reaction Hf(N(CH3)2)3(Cp)* → Hf(cyclo[CCHCHCHCH])(N(CH3)2)3* + H* on Hf/N-terminated HfN(100) by harmonic transition-state theory on optB88-vdW//rev-vdW-DF2 (remark: the same calculation in rev-vdW-DF2 missed its lab check on barriers; an adsorbate's ring lies on the surface, and has nearly left its metal) → log10 of the reverse reaction rate per site in s⁻¹ at unit coverages and 300 °C -8.0
Ge_Mg + V_Mg co-doped rocksalt MgO (2 and 2 per 16 f.u.), lowest-energy arrangement found, stress-free relaxation, SG P4mm, pseudocubic axes chosen so a ≤ b ≤ c, single domain at 0 K with strain fixed by PBEsol (remark: not checked against measurements; functionals disagree on whether it's polar; seems to include a switch that may be irreversible; r2SCAN+rVV10 misses the rise in permittivity seen in real (Be,Mg)O films) → relative permittivity ε_r in the a direction from the D–E chord between ±1 MV/cm 86.3, induced dipole moment per unit volume along a at 1 MV/cm (stiffer bias polarity) 1.66 μC/cm2, stored energy density at 1 MV/cm along a (stiffer field polarity) 0.79 J/cm³, field-induced polarization along a at 1 MV/cm (softer sense) 13.46 μC/cm2, energy storage density at 1 MV/cm along the a axis, in the softer sense 0.77 J/cm³
substitutional nitrogen (N_O) near the interface in an amorphous HfO2-on-InGaZn4O7 stack, both layers amorphous, depth in a-InGaZn4O7 = 2.7 Å, relative to interface 1 by HISS (remark: one site in one model; the glass itself may hold the carrier; includes a wider rearrangement of the stack; an unsure charge correction; its depth differs with its charge; the same calculation in HSE06 missed its lab check) → (+4/0) charge transition level above the VBM of amorphous InGaZn4O7 2.79 eV, (+4/-1) charge transition level above the VBM of amorphous InGaZn4O7 2.75 eV
non-crystalline In–Ga–Zn oxide with [In]:[Ga]:[Zn] = 2:3:1, O atom (bonded to 1 In and 2 Ga; to 1 In and 3 Ga without the defect; 2.36 Å from the defect) at an O vacancy (charge +2; the missing O was bonded to 1 In, 1 Ga and 1 Zn; nearest metals Zn at 2.3 Å, In at 2.4 Å, Ga at 2.6 Å, In at 3.0 Å and In at 3.2 Å) by r2SCAN (remark: such values missed their lab check; a learned potential made the glass; includes a lasting rearrangement of the glass) → ¹⁷O quadrupolar coupling constant C_Q 5.82 MHz, asymmetry parameter of the nuclear quadrupole interaction 0.28
low-cristobalite SiO2(101) (single-silanol coverage: 4.9 nm⁻²), band of the O-H stretch of hydrogen-bonded OH bonded to Ge (mixed with the O-H stretch of hydrogen-bonded OH bonded to Si; the lower in wavenumber of 2 such; one mode per cell) at the reacting site before the step Ge-O-H* + HfCl4 → Ge-O-HfCl3* + HCl (earlier: GeCl4 binds at O-H and loses Cl as HCl, then H2O replaces the grafted group's Cl with OH, releasing HCl (three times)), 1.6 nm² supercell by PBEsol (remark: such values missed their lab check in r2SCAN+rVV10) → ω_harm 3005 cm^-1
amorphous indium zinc oxide with an atomic In:Zn ratio of 2:1, 11 O atoms (those within 4 Å of the defect) at an O vacancy holding one H (charge +1; as H on metal; the missing O was bonded to 4 In and 1 Zn; nearest metals Zn at 2.1 Å, In at 2.3 Å, In at 2.3 Å, In at 2.5 Å and In at 2.7 Å) by r2SCAN (remark: not checked against measurements; a learned potential made the glass; without the cell's charged background, about 0.2 eV higher per unit of positive charge) → initial-state contribution to the mean oxygen 1s binding-energy shift from the same atoms in the absence of the defect 0.11 eV
OH/H-terminated Si0.5Ge0.5(100) (OH on Si and H on Ge in each dimer, alternating sides of the row), etch step (*Ge)2(*GeH)Si(OH) + HF(g) → (*Ge)(*GeH)SiF(OH) + *GeH (HF breaking the Si-Ge back bond), 1.22 nm² slab cell, reaction at the Si with starting bonds of 1.66 Å to O and 2.38, 2.39 and 2.46 Å to Ge, of which the 2.38 Å one is cleaved by HSE06-D3(BJ)//r2SCAN+rVV10 with a ωB97M-V cluster correction (remark: not checked against measurements; one random arrangement of the alloy) → adsorption energy E_ads before reaction (negative = exothermic) -0.66 eV, E(product) − E(separated reactants) -0.69 eV
interstitial Sn in amorphous LaAlO3, total charge +1, E_F halfway between the band edges, sample mean over cells with the metal at each cell's lowest-energy site by DD-PBE0 on r2SCAN geometries (remark: not checked against measurements; a learned potential made the glass) → incorporation energy relative to an isolated Sn atom -1.56 eV
a bilayer of GaSe-type GaInS2 (S-Ga-In-S from the bottom) on GaSe-type GaInS2 (S-In-Ga-S from the bottom) sliding from AbbA BccB to AbbA CaaC stacking, sites lettered from the bottom, anions in capitals by r2SCAN+rVV10 (remark: not checked against measurements) → area-normalized sliding barrier 1.430 meV/Å^2, monolayer C11^2D 77.9 N/m, monolayer C12^2D 22.3 N/m
rock salt MgO, V(O)-B(Mg) associate, charge +2, spin 1/2, about Cs symmetry, nucleus: Mg with 5 O at 2.03 to 2.10 Å, with the most spin by HSE06 → ²⁵Mg NQCC 4.45 MHz, nuclear quadrupole coupling asymmetry η 0.02, site spin magnetisation (Voronoi-cell integration) 0.159 electrons, spin-up minus spin-down s occupation in the atom's PAW sphere 0.008 electrons, N_p↑ − N_p↓ in the atom's PAW sphere 0.010 electrons, d-projected spin magnetization within the atom's PAW sphere 0.004 electrons
Ni2/H-Si(111), with one H on every top Si atom, most stable isomer identified, with any surface reaction by PBEsol (remark: the same calculation in r2SCAN+rVV10 missed its lab check; an atom lies within the surface; the lowest form lies wholly beneath the top layer; it reacts with the surface, and a lower structure may well be missing) → E_f/atom, referenced to the bulk metal 0.47 eV
4H-SiC, V(C)-Al(Si) associate, hk pair with h on the C sublattice and k on the Si sublattice, net magnetic moment 1 μB when the charge is 0 and 0 μB when it is -1 by r2SCAN + one-dimensional multiphonon theory with HSE06 coupling (remark: the spin is unsure; such values missed their lab check badly, and real capture can be far faster) → direct nonradiative multiphonon electron capture cross section at T = 300 K, initial charge state 0 4.2e-14 cm²